Calculated properties

HgBa2CuO4 in P4/mmm, neutral Hg interstitial, 32-atom cell by PBEsol -> density of states within about 0.4 eV of the Fermi level 0.105 states/eV per atom
PbCaTa2O6 in I-42m, No. 121 by r²SCAN -> density of states within about 0.4 eV of the Fermi level 0.339 states/eV per atom
Ni3PtGeSi3 in Pm, No. 6 by PBE -> density of states within about 0.4 eV of the Fermi level 0.322 states/eV per atom, energy of mixing from Pt4GeSi3 and Ni4GeSi3 in the Pm structure -2.952 meV/atom
Pt8GeSi3 in P2/m, neutral Si vacancy (site 1 of 2), 24-atom cell by PBEsol -> density of states within about 0.4 eV of the Fermi level 0.322 states/eV per atom